formula & space group & case & theory & remark & result \\
\hline
Si(100)-(2×1), with one Cl on each dimer atom & - & N atom (in C4H12N2Sn; bonded to 2 C and Sn; N-C 1.44 to 1.45 Å, N-Sn 2.02 Å) of reacted Sn(NMe2)4 (split into C4H12Cl2N2Sn (with Cl2 from the slab, with no bond to the surface) and 2 × C2H6N (on Si)), coverage 0.85 per nm² & r²SCAN on r²SCAN+rVV10 geometries & other products may be lower & Bader charge of N (ground state) -1.25 e; Bader charge of N (with the core hole, counting its charge) -1.19 e; adsorbate's gain of Bader electrons with the core hole (which overstates the charge transfer) 0.29 \\
4H-SiC & - & Vac_C-O_C associate, 4H polytype, charge +1, spin 1/2, on the hexagonal site of C and the quasi-cubic site of C, about Cs symmetry, nucleus: O with 3 Si at 1.84 to 1.85 Å, part of the defect, 3.71 Å from the atom with the most spin & r²SCAN on HSE06 geometries & - & quadrupole coupling eQVzz/h of ¹⁷O 6.29 MHz; net spin on the atom (in its Voronoi cell) -0.004 electrons \\
clean Si(001)-2×1 with a single Ga atom at the nearest non-bonded equivalent surface site & - & reaction PH3(g) → PH2* + H* (dissociative adsorption) at the two atoms of one dimer (bare Si and bare Si), surface supercell of 2.36 nm² & rev-vdW-DF2//r²SCAN+rVV10 & r2SCAN+rVV10 missed its lab check on barriers; the adsorbed state is at another site & activation barrier (from the adsorbed state) 0.77 eV \\
intermediate minimum on the potential energy surface for the gas-phase ligand exchange Ga(C₂H₅)₃ + Al(CH₃)₃ → Ga(C₂H₅)₂(CH₃) + Al(C₂H₅)(CH₃)₂ & - & singlet spin state, old bonds retained alongside the new & PW6B95-D3(BJ)//ωB97X-D3(BJ) & not checked against measurements & enthalpy at 298 K relative to the separated reactants -65.7 kJ/mol \\
amorphous TiO2 with 4.1 OH per nm² & - & MoOF4 adsorbed, 1.46 nm² cell & r²SCAN+rVV10 & not checked against measurements; one patch of a glass that a learned potential made & molecular adsorption energy (negative if bound) -1.49 eV \\
Al & Fm3̄m & Si randomly substituted for Al, concentration of 2.9 per 100 host sites & r²SCAN on PBEsol geometries & - & density of states at the Fermi level 0.36 states/(eV atom) \\
SiO₂ & - & struck Si lattice atom, α-quartz structure, bonded to 4 O, 180-atom cell at 0 K, kicked about 3° off the line of one of its bonds, away from that neighbour, 66° from pointing at a bonded neighbour, 68° from the c axis, on a line that passes 1.4 Å from the Si atom 4.7 Å ahead, one trajectory after a recoil of 39.1 eV & r²SCAN molecular dynamics & - & potential energy over the perfect crystal's (at 414.77 fs) 19.02 eV \\
zincblende GaP & - & Moᵢ defect, chemical potentials referenced to the elemental phases & r²SCAN with HSE06 band edges & a lower state may be missing; not checked against measurements & formation energy with Fermi level in mid gap 3.65 eV; most stable charge with Fermi level in mid gap 0.00 e \\
the transition state of the gas-phase silylation RhH(CO)4 + SiH4 → Rh(SiH3)(CO)4 + H2 & - & singlet path & ωB97X-D3(BJ) & - & magnitude of the imaginary frequency 1274 cm-1; total Hirshfeld charge on the first reactant's atoms 0.23 e \\
O on S's site beside O on S's site in the same plane in free-standing monolayer 2H-MoS2 & - & - & rev-vdW-DF2 & not checked against measurements & formation energy when neutral (from O2 gas and α-S) -2.71 eV \\
amorphous InGaZnO4 of low density (4.75 g/cm³) & - & O atom (bonded to 1 Ga and 3 Zn; to 1 In and 2 Zn without the defect; 3.80 Å from the defect) at interstitial H (charge -1; as a hydroxyl; nearest metals Zn at 2.4 Å, In at 2.7 Å, Ga at 3.0 Å, Zn at 3.4 Å and Zn at 4.0 Å) & DFT-r2SCAN & not checked against measurements; a learned potential made the glass; metals trap two of the electrons, and in HSE06 such forms are almost never as stable as charge +1; includes a lasting rearrangement of the glass; without the cell's charged background, about 0.2 eV higher per unit of positive charge; with the core hole its sign may differ & initial-state O 1s binding-energy shift (relative to its element's mean in the defect-free film) 0.05 eV; initial-state O 1s binding-energy shift (relative to the same atom without the defect) 0.99 eV \\
ionization equilibrium [B(HO₂)(OH)₃]⁻ ⇌ H⁺ + [B(O₂)(OH)₃]²⁻ in water & - & ligand, in any protonation state: peroxide & ωB97M-V/C-PCM//B3LYP-D4 with no outer waters and a literature proton hydration energy & the same calculation in ωB97M-V/SMD missed its lab check & pKa at 25 °C 29.8 \\
In-Zn-O in the amorphous phase (In:Zn at. ratio 1:3) & - & metal with a share of the trapped electrons at interstitial H (charge -1; with two electrons trapped on metals) & HSE06 ΔSCF on r²SCAN geometries & not checked against measurements; a learned potential made the glass; without the cell's charged background, about 0.2 eV higher per unit of positive charge; most sites may ionize in a larger cell; some sites include a lasting rearrangement of the glass; most sites are probably less stable than at charge +1 & core-level In 3d binding-energy shift (relative to its element's mean in the defect-free film, mean over 14 sites where that is In) -0.56 eV; core-level In 3d binding-energy shift (relative to its element's mean in the defect-free film, lowest of 14 sites where that is In) -0.99 eV; core-level In 3d binding-energy shift (relative to its element's mean in the defect-free film, highest of 14 sites where that is In) -0.23 eV; core-level In 3d binding-energy shift (relative to its element's mean in the defect-free film, mean over the 4 sites where it's bonded to 3 O) -0.70 eV; core-level In 3d binding-energy shift (relative to its element's mean in the defect-free film, mean over the 8 sites where it's bonded to 4 O) -0.52 eV; core-level Zn 2p binding-energy shift (relative to its element's mean in the defect-free film, mean over 9 sites where that is Zn) -0.43 eV \\
Y + Xe system (two neutral atoms in free space) & - & unrestricted formalism, lowest electronic state obtained & scalar-relativistic Hartree-Fock & unlike r2SCAN's & net number of unpaired spins (0.5 Å apart) 5; net number of unpaired spins (1.2 Å apart) 5; net number of unpaired spins (1.3 Å apart) 5 \\
a-InGaZnO (In:Ga:Zn = 1:3:6) & - & Zn atom (bonded to 3 O; to 4 O without the defect; 2.88 Å from the defect) at interstitial H (charge -1; as a hydroxyl; nearest metals Zn at 2.5 Å, Ga at 2.5 Å, In at 2.6 Å, Zn at 2.6 Å and Zn at 2.9 Å) & DFT-r2SCAN & such values missed their lab check; a learned potential made the glass; metals trap two of the electrons, and in HSE06 such forms are almost never as stable as charge +1; includes a lasting rearrangement of the glass & quadrupole coupling C_Q of ⁶⁷Zn 20.9 MHz; field-gradient asymmetry η 0.61 \\
Hf₀.₅Zr₀.₅O₂:Ti (6.25 cat%) in the monoclinic P21/c phase & - & Hf₁₅Zr₁₅Ti₂O₆₄ SQS supercell, one configuration, matched to the polar phase's (111) plane at +3% biaxial strain, own lowest-energy orientation & DFT (LDA) & not checked against measurements & shortest edge of the pseudocubic cell 4.909 Å; middle edge of the pseudocubic cell 5.073 Å; longest edge of the pseudocubic cell 5.283 Å \\